Simulation summary

| compound | space group | theory | volume [Å³/atom] |
|---|---|---|---|
| CuHg2GaS4 | Ama2 | SevenNet-l3i5 (machine-learned potential) | 22.8 |